Calculated properties

crystal & system & method & remark & result \\
\hline
gas-phase oxidative addition IrCp + CH4 → IrH(CH3)Cp & - & PBE0-D3(BJ) on a saddle from the learned potential OrbMol-v2 & not checked against measurements; DFT didn't confirm this saddle; strong spin-orbit coupling is left out & transition-state electronic energy relative to the separated reactants (singlet path, step 1 of 2) 40.4 kJ/mol; transition-state electronic energy relative to the separated reactants (triplet path, step 1 of 2) 1.2 kJ/mol \\
Co(tmeda)Cl$_{2}$ + Cl → Co(CH$_{3}$N(CH$_{3}$)CH$_{2}$CHN(CH$_{3}$)CH$_{3}$)Cl$_{2}$ + HCl in the gas phase & tmeda: tetramethylethylenediamine & PW6B95-D3(BJ) on a saddle from the learned potential OrbMol-v2 & not checked against measurements; DFT didn't confirm this saddle & transition-state electronic energy relative to the separated reactants (triplet path) -16.5 kJ/mol \\
gas-phase ligand exchange Nb((CH3)3CN)(N(CH3)2)3 + Si2H6 → NbH((CH3)3CN)(N(CH3)2)2 + CH3N(CH3)SiH2SiH3 & - & r2SCAN-D4 on a saddle from the learned potential OrbMol-v2 & not checked against measurements; DFT didn't confirm this saddle & transition-state electronic energy relative to the separated reactants (singlet path) 11.4 kJ/mol \\
gas-phase ligand exchange TiCpCl3 + Zn(C2H5)2 → Ti(C2H5)CpCl2 + Zn(C2H5)Cl & - & PBE0-D3(BJ) on a saddle from the learned potential OrbMol-v2 & not checked against measurements; DFT didn't confirm this saddle & transition-state electronic energy relative to the separated reactants (singlet path) 25.5 kJ/mol \\
the gas-phase insertion VCl4 + SiCl2 → V(SiCl3)Cl3 & - & r2SCAN-D4 on a saddle from the learned potential OrbMol-v2 & not checked against measurements; DFT didn't confirm this saddle & transition-state electronic energy relative to the separated reactants (doublet path) -21.2 kJ/mol \\